{"formula": "tetragonal LiLuS2", "sg": "#141", "xc": "GGA-PBEsol", "electron band mass [m0]": 0.33}
{"formula": "monoclinic BiSbSeTe2", "sg": "#8", "case": "sheet, 2 layers", "xc": "rVV10", "electron band mass [m0]": 0.08}
{"formula": "orthorhombic Cs2SnBr2Cl2I2", "sg": "#69", "xc": "rSCAN", "electron band mass [m0]": 0.46}
{"formula": "trigonal Sc2Zn2O5", "sg": "#164", "xc": "GGA-PBEsol", "electron band mass [m0]": 0.48}
{"formula": "tetragonal B5N4P", "sg": "#82", "xc": "GGA-PBEsol", "remark": "doubtful", "electron band mass [m0]": 0.36}
{"formula": "monoclinic TlNbOBr4", "sg": "#5", "case": "sheet, 1 layer", "xc": "r2SCAN+rVV10", "electron band mass [m0]": 0.64}
{"formula": "InGaAl4Se6", "sg": "Cm", "xc": "MS0", "remark": "doubtful", "electron band mass [m0]": 0.60}
{"formula": "tetragonal Mg2ZnSnSe4", "sg": "#121", "xc": "HSE", "electron band mass [m0]": 0.56}